{"compound": "GaAs0.109P0.891", "space_group": "F-43m", "system": "chemically disordered alloy", "method": "r²SCAN", "heat of formation [eV atom⁻¹]": -0.5}
{"compound": "Ba2CoSi2O7", "space_group": "P-421m", "method": "r²SCAN+U", "heat of formation [eV atom⁻¹]": -3.0}
{"compound": "TlNbOI4", "space_group": "C2", "method": "r²SCAN+rVV10", "heat of formation [eV atom⁻¹]": -1.1}
{"compound": "TiSb3S8", "space_group": "R-3m", "method": "r²SCAN+rVV10", "heat of formation [eV atom⁻¹]": -0.5}
{"compound": "BaNiO2", "space_group": "Cmcm", "method": "r²SCAN", "heat of formation [eV atom⁻¹]": -2.1}
{"compound": "AgHI2", "space_group": "Pccm", "method": "r²SCAN+rVV10", "heat of formation [eV atom⁻¹]": -0.1}
{"compound": "Cd3ZnS4", "space_group": "P-43m", "method": "r²SCAN", "heat of formation [eV atom⁻¹]": -0.8}
{"compound": "AgMgBr4", "space_group": "P-1", "method": "r²SCAN+rVV10", "heat of formation [eV atom⁻¹]": -1.0}
{"compound": "Cu3Sb0.75Fe0.25S4", "space_group": "I-42m", "system": "chemically disordered alloy", "method": "r²SCAN", "heat of formation [eV atom⁻¹]": -0.3}
{"compound": "ZrNiSb", "space_group": "Pnma", "method": "r²SCAN", "heat of formation [eV atom⁻¹]": -0.7}
{"compound": "ScAl3C3", "space_group": "P63/mmc", "method": "r²SCAN", "heat of formation [eV atom⁻¹]": -0.5}
{"compound": "Ti2AlO", "space_group": "P63/mmc", "method": "r²SCAN", "heat of formation [eV atom⁻¹]": -1.6}